Simulation summary

## hexagonal TiMoS₂Te₂ (#187)
r2SCAN+rVV10 results
electronic density of states near the Fermi level (within about 0.2 eV): 0.616 states/eV per atom
spin polarization P close to the Fermi level: 40.31 %
highest spin moment of any atom: 0.222 μB

## hexagonal Al₃Nb₃N₈ (#174)
GGA-PBEsol results
calculated direct gap Eg,dir: 1.438 eV